Calculated properties

[r2SCAN] zinc monoselenide [F-43m], Fe substituting for Zn at the (111) coherent twin boundary, a rotation twin, charge +1: μ(Fe) at the nearest site to the fault plane = 3.77 Bohr magnetons, local magnetic moment on Fe in the bulk-like region away from the fault = 3.77 Bohr magnetons
[r2SCAN] gallium mononitride [P63mc], Ga-site Fe at an IDB* on the (10-10) plane, charge 0: μ(Fe) at the nearest site to the fault plane = 3.90 Bohr magnetons, local magnetic moment on Fe in the bulk-like region away from the fault = 3.91 Bohr magnetons
[optB86b-vdW on r²SCAN geometries] NiAl [Pm-3m], Fe migration by the vacancy mechanism, on Ni's site, paired with a vacancy of Ni: μ(Fe) at the transition state = 0.53 Bohr magnetons
[r2SCAN] ruthenium monoaluminide [Pm-3m], Fe_Ru at the (110) APB, with a shift of 1/2[1-11], after sliding sideways from the ideal structure: μ(Fe) at the nearest site to the fault plane = 2.58 Bohr magnetons, local magnetic moment on Fe in the bulk-like region away from the fault = 2.78 Bohr magnetons
[r2SCAN] titanium(III) nitride [Fm-3m], Fe substituting for Ti at the unstable stacking fault for 1/2[1-10] slip on (110): μ(Fe) at the nearest site to the fault plane = 3.08 Bohr magnetons, local magnetic moment on Fe in the bulk-like region away from the fault = 3.30 Bohr magnetons
[r2SCAN] indium mononitride [P63mc], In-site Fe at an IDB* on the (10-10) plane, charge 0: μ(Fe) at the nearest site to the fault plane = 3.90 Bohr magnetons, local magnetic moment on Fe in the bulk-like region away from the fault = 3.91 Bohr magnetons
[r2SCAN] iridium [Fm-3m], Fe substituting for Ir at the unstable stacking fault for 1/6[11-2] slip on (111): μ(Fe) at the nearest site to the fault plane = 3.16 Bohr magnetons, local magnetic moment on Fe in the bulk-like region away from the fault = 3.16 Bohr magnetons
[r2SCAN] metallic silver [Fm-3m], Fe substituting for Ag at the unstable stacking fault for 1/6[11-2] slip on (111): μ(Fe) at the nearest site to the fault plane = 3.16 Bohr magnetons, local magnetic moment on Fe in the bulk-like region away from the fault = 3.16 Bohr magnetons